Pd4Cu3H3 in I4mm, spin-orbit: if heavy by isotropic Eliashberg theory in r2SCAN => Tc from the isotropic Eliashberg equations using r2SCAN with any SOC correction applied 0.0 K
Sr2Ni2Cu in P-3m1, spin-orbit: if heavy by isotropic Eliashberg theory in r2SCAN => Tc from the isotropic Eliashberg equations using r2SCAN with any SOC correction applied 0.0 K
PaGe in Fm-3m, spin-orbit: if heavy by Eliashberg theory (on r2SCAN's linear response, with PBEsol's spin-orbit correction) => Tc from the isotropic Eliashberg equations using r2SCAN with any SOC correction applied 0.0 K, anisotropic Eliashberg Tc (r2SCAN, with any spin-orbit correction) 0.0 K, EPC constant λ (r2SCAN, SOC-corrected where applicable) 0.17, logarithmic average phonon frequency ω_log in r2SCAN, including any spin-orbit correction 13.5 meV, r2SCAN electronic specific heat coefficient γ, including any spin-orbit correction 8.39 mJ/(mol K²), λ⟨ω²⟩ (r2SCAN, with any SOC correction) 41 meV²
β-MoB in Cmcm, spin-orbit: if heavy by isotropic Eliashberg theory in r2SCAN => Tc from the isotropic Eliashberg equations using r2SCAN with any SOC correction applied 4.3 K
Heusler ScPd2Al, spin-orbit: if heavy by isotropic Eliashberg theory in r2SCAN => Tc from the isotropic Eliashberg equations using r2SCAN with any SOC correction applied 0.8 K
YRe4Si2 in Cmmm, spin-orbit: if heavy by Eliashberg theory (on r2SCAN's linear response, with PBEsol's spin-orbit correction) => Tc from the isotropic Eliashberg equations using r2SCAN with any SOC correction applied 5.5 K, anisotropic Eliashberg Tc (r2SCAN, with any spin-orbit correction) 6.0 K, λ 0.75, logarithmic average phonon frequency ω_log in r2SCAN, including any spin-orbit correction 16.2 meV, r2SCAN electronic specific heat coefficient γ, including any spin-orbit correction 20.67 mJ/(mol K²), clean-limit London penetration depth (r2SCAN, with any spin-orbit correction) 73 nm
Sc3MgZr4Tc16 in P3m1, spin-orbit: if heavy by isotropic Eliashberg theory in r2SCAN => Tc from the isotropic Eliashberg equations using r2SCAN with any SOC correction applied 18.3 K
LuB2C2 in P4/mbm, spin-orbit: if heavy by Eliashberg theory (on r2SCAN's linear response, with PBEsol's spin-orbit correction) => Tc from the isotropic Eliashberg equations using r2SCAN with any SOC correction applied 4.4 K, anisotropic Eliashberg Tc (r2SCAN, with any spin-orbit correction) 4.4 K, λ 0.57, logarithmically averaged phonon energy ħω_log 33.4 meV, r2SCAN electronic specific heat coefficient γ, including any spin-orbit correction 2.94 mJ/(mol K²), clean-limit London penetration depth (r2SCAN, with any spin-orbit correction) 47 nm
Ni2ZnIn in Fm-3m, spin-orbit: if heavy by isotropic Eliashberg theory in r2SCAN => Tc from the isotropic Eliashberg equations using r2SCAN with any SOC correction applied 0.0 K
BaLa5In2 in P4/mmm, spin-orbit: if heavy by isotropic Eliashberg theory in r2SCAN => Tc from the isotropic Eliashberg equations using r2SCAN with any SOC correction applied 10.9 K
Ag by isotropic Eliashberg theory in r2SCAN => Tc from the isotropic Eliashberg equations using r2SCAN with any SOC correction applied 0.0 K
ζ-Ti4N3 by isotropic Eliashberg theory in r2SCAN => Tc from the isotropic Eliashberg equations using r2SCAN with any SOC correction applied 2.5 K
L10 ZrHg in P4/mmm, spin-orbit: if heavy by Eliashberg theory (on r2SCAN's linear response, with PBEsol's spin-orbit correction) => Tc from the isotropic Eliashberg equations using r2SCAN with any SOC correction applied 0.6 K, anisotropic Eliashberg Tc (r2SCAN, with any spin-orbit correction) 0.7 K, EPC constant λ (r2SCAN, SOC-corrected where applicable) 0.49, logarithmic average phonon frequency ω_log in r2SCAN, including any spin-orbit correction 9.7 meV, r2SCAN electronic specific heat coefficient γ, including any spin-orbit correction 5.86 mJ/(mol K²), clean-limit London penetration depth (r2SCAN, with any spin-orbit correction) 46 nm
TiV3Ge2Si6 in C222, spin-orbit: if heavy by isotropic Eliashberg theory in r2SCAN => Tc from the isotropic Eliashberg equations using r2SCAN with any SOC correction applied 0.0 K
TiVTc2 in P4/mmm by isotropic Eliashberg theory in r2SCAN => Tc from the isotropic Eliashberg equations using r2SCAN with any SOC correction applied 0.2 K
Sc2Pd4PbGe in P4/mmm, spin-orbit: if heavy by Eliashberg theory (on r2SCAN's linear response, with PBEsol's spin-orbit correction) => Tc from the isotropic Eliashberg equations using r2SCAN with any SOC correction applied 3.6 K, anisotropic Eliashberg Tc (r2SCAN, with any spin-orbit correction) 3.8 K, λ 0.87, logarithmically averaged phonon energy ħω_log 7.1 meV, r2SCAN electronic specific heat coefficient γ, including any spin-orbit correction 15.48 mJ/(mol K²), clean-limit London penetration depth (r2SCAN, with any spin-orbit correction) 67 nm